DFT results

- C3 Nb1 Ta2 (space group No. 164): PET-OMAD-S (machine-learned potential) shear modulus (VRH average) 146.9 GPa, Hill-averaged Young's modulus 378.2 GPa, elastic stiffness coefficient c11 483.1 GPa, elastic stiffness coefficient c12 179.8 GPa, elastic stiffness coefficient c13 226.3 GPa, elastic stiffness coefficient c33 430.0 GPa